formula & theory & remark & result \\
\hline
P4/mmm MnIr(110) on Fm-3m Co2FeAl(111) & r2SCAN+rVV10 & - & W$_{sep}$ 4.24 J/m²; d$_{min}$ (film–substrate) 2.26 Å; ΔΦ (MnIr relative to Co$_2$FeAl) 0.857 eV \\
Ba$_2$Nb$_5$O$_9$(001)/HfSi$_2$(010) & r2SCAN+rVV10 & - & W$_{sep}$ 2.17 J/m²; d$_{min}$ (film–substrate) 2.14 Å \\
Cs$_2$S(001)/Sr$_3$Ti$_2$O$_7$(001) & r2SCAN+rVV10 & - & W$_{sep}$ 0.339 J/m²; d$_{min}$ (film–substrate) 3.23 Å; interfacial dipole shift -0.389 eV \\
I4/mmm Dy2O2Te(101) on Pmn21 Cu2MgSiSe4(010) & r2SCAN+rVV10 & - & W$_{sep}$ 0.631 J/m²; d$_{min}$ (film–substrate) 2.00 Å; interfacial dipole shift -1.17 eV \\
AlP(110)/KLaO$_2$(10$\bar{1}$4) & r2SCAN+rVV10 & - & W$_{sep}$ 0.958 J/m²; d$_{min}$ (film–substrate) 1.77 Å; interfacial dipole shift 3.30 eV \\
Ama2 Sr2SnS4(010) on I-42d CuGaS2(110), fit 2 & r2SCAN+rVV10 & - & W$_{sep}$ 0.688 J/m²; d$_{min}$ (film–substrate) 2.34 Å; interfacial dipole shift -1.48 eV \\
NaYS$_2$(0001)/Mg$_3$Sb$_2$(0001) & r2SCAN+rVV10 & - & W$_{sep}$ 0.843 J/m²; d$_{min}$ (film–substrate) 2.54 Å; interfacial dipole shift -2.84 eV \\
Pt(110)/AuZn(110) & r2SCAN+rVV10 & - & W$_{sep}$ 3.78 J/m²; d$_{min}$ (film–substrate) 2.59 Å; ΔΦ (Pt relative to AuZn) 0.512 eV \\
NaHoS$_2$(10$\bar{1}$4)/AgCu$_2$PS$_4$(010) & r2SCAN+rVV10 & - & W$_{sep}$ 0.494 J/m²; d$_{min}$ (film–substrate) 2.26 Å; interfacial dipole shift -0.332 eV \\
Zr$_5$Te$_4$(100)/MgPd(110) & r2SCAN+rVV10 & - & W$_{sep}$ 0.880 J/m²; d$_{min}$ (film–substrate) 2.58 Å; ΔΦ (Zr$_5$Te$_4$ relative to MgPd) -0.684 eV \\
As(0001)/cubic TaN(100) & r2SCAN+rVV10 & - & W$_{sep}$ 1.32 J/m²; d$_{min}$ (film–substrate) 2.66 Å; ΔΦ (As relative to TaN) 1.24 eV \\
cubic La$_2$O$_3$(110)/BP(110) & r2SCAN+rVV10 & - & W$_{sep}$ 0.880 J/m²; d$_{min}$ (film–substrate) 1.39 Å; interfacial dipole shift -2.04 eV \\
P-4m2 InGaSb2(001) [zincblende (100)] on Pnma YCuS2(100) & r2SCAN+rVV10 & - & W$_{sep}$ 0.431 J/m²; d$_{min}$ (film–substrate) 2.34 Å; interfacial dipole shift 0.0297 eV \\
NdSb(100)/RuO$_2$(110) & r2SCAN+rVV10 & - & W$_{sep}$ 2.13 J/m²; d$_{min}$ (film–substrate) 2.27 Å; ΔΦ (NdSb relative to RuO$_2$) -1.49 eV \\
LaSeF(0001)/hexagonal CdSe(10$\bar{1}$0) & r2SCAN+rVV10 & - & W$_{sep}$ 0.728 J/m²; d$_{min}$ (film–substrate) 2.73 Å; interfacial dipole shift 0.0660 eV \\
TmIn$_3$(111)/rhombohedral InSe(0001) & r2SCAN+rVV10 & this method failed a lab check: work of separation & W$_{sep}$ 0.387 J/m² \\
ZrTe$_2$(0001)/Nb$_2$B$_3$(010) & r2SCAN+rVV10 & - & W$_{sep}$ 1.89 J/m²; d$_{min}$ (film–substrate) 2.85 Å; ΔΦ (ZrTe$_2$ relative to Nb$_2$B$_3$) 0.870 eV \\
P63mc CdBr2(0001) on P42/ncm AuBr(001) & r2SCAN+rVV10 & - & W$_{sep}$ 0.164 J/m²; d$_{min}$ (film–substrate) 3.53 Å; interfacial dipole shift -0.0960 eV \\
Fm-3m Al(111) on C2/m Zn2V2O7(110) & r2SCAN+rVV10 & this method failed a lab check: work of separation & W$_{sep}$ 1.25 J/m² \\
P63/mmc ScAl3C3(0001) on Fd-3m ZnGa2O4(111) & r2SCAN+rVV10 & - & W$_{sep}$ 3.87 J/m²; d$_{min}$ (film–substrate) 2.05 Å; interfacial dipole shift 0.103 eV \\
Ir$_3$Si(001)/Ta$_3$I$_7$(001) & r2SCAN+rVV10 & this method failed a lab check: work of separation & W$_{sep}$ 0.672 J/m² \\
FePt(100)/Bi$_2$Te$_2$S(0001) & r2SCAN+rVV10 & this method failed a lab check: work of separation & W$_{sep}$ 1.57 J/m² \\
hexagonal CdS(11$\bar{2}$0)/CsHgF$_3$(110), fit 2 & r2SCAN+rVV10 & - & W$_{sep}$ 0.770 J/m²; d$_{min}$ (film–substrate) 2.15 Å; interfacial dipole shift -0.113 eV \\
R-3m NiCl2(0001) on R-3m CuInO2(01-12) & r2SCAN+rVV10 & - & W$_{sep}$ 0.374 J/m²; d$_{min}$ (film–substrate) 3.15 Å; interfacial dipole shift 0.317 eV \\